According to rev-vdW-DF2//r²SCAN+rVV10, the reaction F* + H* → HF(g) (recombinative desorption) at two bonded surface atoms (Si-F and Ge-H) on otherwise hydrogen-covered (110) surface of silicon (lateral cell size 1.25 nm²) (remark: r2SCAN+rVV10 missed its lab check on barriers) has an activation energy Ea of 2.56 eV, a backward activation energy from the adsorbed product complex of 0.23 eV and an overall ΔE‡ including the desorption step (greatest rise from any state to any that follows it) of 2.56 eV.